Q: What does transition-state theory on optB88-vdW//r2SCAN+rVV10 give for hexafluoroacetylacetone (enol) adsorbed on clean Mo(110) (at a gas pressure of 10 Pa, in a 1.12 nm² simulation cell) (remark: not checked against measurements)?
A: The log10 of the equilibrium fractional coverage by the intact molecule at 250 °C, ignoring reactions is 0.0.

Task: estimate the transition-state theory on r2SCAN+rVV10 result for MoCl5 adsorbed on a full inhibitor layer of 1,2-ethanedithiol (bound by ethanedithiol + NH2* → C2H5S2* + NH3; 3.4 per nm²) on amorphous Si3N4 with 4.3 NH2 and 4.3 NH per nm² (1.16 nm² cell, gas at 10 Pa) (remark: not checked against measurements; one patch of a glass that a learned potential made; the reference layer relaxed to a lower form; the slab has a lower form; with estimated vibrations).
Answer: log10 of the equilibrium fractional coverage by the intact molecule at 400 °C, ignoring reactions -6.1

Q: What does transition-state theory on r2SCAN+rVV10 give for bis(cyclopentadienyl)dihydridomolybdenum adsorbed on a full inhibitor layer of acetylacetone (enol) (bound by Hacac → C5H7O2* + ½ H2; 2.7 per nm²) on clean W(110) (at a gas pressure of 10 Pa, in a 1.48 nm² simulation cell) (remark: not checked against measurements; with estimated vibrations)?
A: The log10 of the equilibrium fractional coverage by the intact molecule at 250 °C, ignoring reactions is -8.4.

Task: estimate the transition-state theory on HSE06-D3(BJ)//r2SCAN+rVV10 result for (dimethylamino)trimethylsilane adsorbed on amorphous SiO2 with 4.1 F per nm² (1.45 nm² cell, gas at 10 Pa) (remark: not checked against measurements; one patch of a glass that a learned potential made; the slab has a lower form).
Answer: log10 of the equilibrium fractional coverage by the intact molecule at 250 °C, ignoring reactions -7.4

Q: What does transition-state theory on optB88-vdW//r2SCAN+rVV10 give for pentakis(dimethylamido)tantalum adsorbed on a full inhibitor layer of bis(dimethylamino)dimethylsilane (bound by SiMe2(NMe2)2 → SiC6H17N2* + ½ H2; 1.9 per nm²), less one molecule per cell, on clean Ru(0001) (at a gas pressure of 10 Pa, in a 1.57 nm² simulation cell) (remark: not checked against measurements; with estimated vibrations)?
A: The log10 of the equilibrium fractional coverage by the intact molecule at 250 °C, ignoring reactions is -3.1.

Q: What does transition-state theory on optB88-vdW//r2SCAN+rVV10 give for HfCl4 adsorbed on a full inhibitor layer of (dimethylamino)trimethylsilane (bound by SiMe3(NMe2) + H* → SiC3H9* + C2H7N; 2.5 per nm²), less one molecule per cell, on a-HfO₂ (6.7 OH/nm²) (at a gas pressure of 10 Pa, in a 1.19 nm² simulation cell) (remark: not checked against measurements; one patch of a glass that a learned potential made; with estimated vibrations)?
A: The log10 of the equilibrium fractional coverage by the intact molecule at 250 °C, ignoring reactions is 0.0.

Q: What does transition-state theory on HSE06-D3(BJ)//r2SCAN+rVV10 give for MoCl5 adsorbed on a full inhibitor layer of acetic acid (bound by AcOH + OH* → C2H3O2* + H2O; 4.5 per nm²) on hydroxylated monoclinic ZrO₂(1̄11) with 4.5 bridging OH nm⁻² (at a gas pressure of 10 Pa, in a 1.33 nm² simulation cell) (remark: not checked against measurements; with estimated vibrations)?
A: The log10 of the equilibrium fractional coverage by the intact molecule at 400 °C, ignoring reactions is -6.9.

Q: What does transition-state theory on r2SCAN+rVV10 give for MoOCl4 adsorbed on a full inhibitor layer of acetic acid (bound by AcOH → C2H3O2* + ½ H2; 5.6 per nm²), less one molecule per cell, on bare (100) face of TiN (at a gas pressure of 10 Pa, in a 1.78 nm² simulation cell) (remark: not checked against measurements; with estimated vibrations)?
A: The log10 of the equilibrium fractional coverage by the intact molecule at 400 °C, ignoring reactions is 0.0.

Q: What does transition-state theory on HSE06-D3(BJ)//r2SCAN+rVV10 give for bis(ethylcyclopentadienyl)ruthenium adsorbed on a full inhibitor layer of trimethoxy(propyl)silane (bound by Si(nPr)(OMe)3 + H* → SiC5H13O2* + CH4O; 2.0 per nm²) on amorphous WO₃ surface bearing 4.1 OH groups per square nanometer, a model of the native oxide on W metal (at a gas pressure of 10 Pa, in a 1.46 nm² simulation cell) (remark: not checked against measurements; one patch of a glass that a learned potential made; with estimated vibrations)?
A: The log10 of the equilibrium fractional coverage by the intact molecule at 250 °C, ignoring reactions is -6.7.

Task: estimate the transition-state theory on ωB97M-V//r2SCAN+rVV10 result for trimethylamine adsorbed on a-Al₂O₃ (7.2 OH/nm²) (at a gas pressure of 10 Pa, in a 1.11 nm² simulation cell) (remark: not checked against measurements; one patch of a glass that a learned potential made; the slab has a lower form).
Answer: log10 of the equilibrium fractional coverage by the intact molecule at 250 °C, ignoring reactions -0.3

Task: estimate the transition-state theory on optB88-vdW//r2SCAN+rVV10 result for bis(tert-butylimido)bis(dimethylamido)molybdenum adsorbed on a-TiO₂ (4.1 OH/nm²) (at a gas pressure of 10 Pa, in a 1.46 nm² simulation cell) (remark: not checked against measurements; one patch of a glass that a learned potential made).
Answer: log10 of the equilibrium fractional coverage by the intact molecule at 250 °C, ignoring reactions -4.6

Q: What does transition-state theory on optB88-vdW//r2SCAN+rVV10 give for AlCl3 adsorbed on a full inhibitor layer of butanethiol (bound by BuSH → C4H9S* + ½ H2; 6.1 per nm²), less one molecule per cell, on clean Cu(111) (at a gas pressure of 10 Pa, in a 1.48 nm² simulation cell) (remark: not checked against measurements; the adsorbed precursor has a lower state, perhaps behind a barrier; with estimated vibrations)?
A: The log10 of the equilibrium fractional coverage by the intact molecule at 250 °C, ignoring reactions is -6.6.